First-principles data

According to r²SCAN, Mn$_{2}$Au$_{3}$ [I4/mmm, tetragonal] has a density of electronic states g(E) within roughly 0.2 eV on either side of the Fermi level of 0.351 states/eV per atom, a spin polarization near the Fermi level of -19.08 % and a maximum local spin moment of 4.154 μ_B. According to B3PW91, Ca$_{4}$TeSF$_{4}$ [Cmmm, orthorhombic] (-1.2% uniaxial strain along [010]) has a calculated smallest valence-to-conduction band gap at the same k-point of 4.056 eV and a median optical transition energy of 7.305 eV.